Computed values

| compound | case | functional | remark | total Bader charge of the atoms that came from the gas (at the transition state) [e] | total Bader charge of the atoms that came from the gas (with the products adsorbed) [e] |
|---|---|---|---|---|---|
| F-terminated α-cristobalite SiO₂(101) (4.9 F nm⁻²) | etch step (*O)3SiF + CF2(g) → (*O)2SiF-CF2-*O (CF2 inserting into the Si-O back bond), 1.63 nm² cell | r2SCAN+rVV10 | charges from the smooth valence density | -0.17 | -0.11 |